First-principles data

HSEsol+SOC run on HfNb2C2 (Immm) finished: density of states within about 0.2 eV of the Fermi level = 0.224 states/eV per atom
DFT-PBEsol run on Mg2AuCu (Fm-3m) finished: density of states within about 0.2 eV of the Fermi level = 0.281 states/eV per atom, mean Fermi velocity = 11.98 10⁵ m/s, shear modulus (Hill average) = 32.52 GPa, Young's modulus (Hill average) = 86.60 GPa, elastic constant C11 = 100.3 GPa, elastic constant C12 = 78.33 GPa
DFT (LDA) run on MoNiCu (P-6m2) finished: volume = 11.9 Å³ per atom
DFT-PBEsol run on LiLa2FeO6 (R-3) (remark: not the ground state) finished: volume = 11.0 Å³ per atom
DFT-r2SCAN run on Ta3Tl (P4/mmm), at 3 GPa finished: volume = 18.6 Å³ per atom
DFT-r2SCAN run on GaN (gallium(III) nitride), +1% equibiaxial strain in (11-20) finished: static permittivity = 10.1 [experiment: unstrained GaN (hexagonal, P63mc): static permittivity 9 (298 K)]
DFT-r2SCAN run on AgSb (Amm2) finished: energy of formation = 0.23 eV per atom
PET-OMat-S (machine-learned potential) run on TaV2SiC4 (P3m1), -1% equibiaxial strain in (10-10) (remark: without LO-TO splitting) finished: top optical phonon = 741 cm⁻¹